formula  system  functional  remark  lower-bound estimate of the decadic logarithm of the uptake-rate ratio of oxidised Ru to SiO2 at 150 °C  upper bound of the log10 uptake-rate ratio of oxidised Ru to SiO2 at 150 °C
disordered RuO2 layer on Ru(0001), with 3.8 OH per nm² (a model of ruthenium's native oxide) versus amorphous SiO2 with 4.1 OH per nm²  initial uptake of tricarbonyl(trimethylenemethane)ruthenium after the inhibitor acetic acid (100 Pa; a full layer wherever it stays), 10 Pa precursor partial pressure  transition-state theory on rev-vdW-DF2//r2SCAN+rVV10 (no better than guessing on published processes)  this method missed its lab check on sticking probabilities; first steps on ideal surfaces, not a film's selectivity; one patch of a glass that a learned potential made; the limits are for a further step that takes 1 s or no time; the reference surface relaxed to a lower form; the slab has a lower form; this approach missed its lab check on selectivity; uptake on SiO2 may be too high; uptake on oxidised Ru is rough  1.1  2.4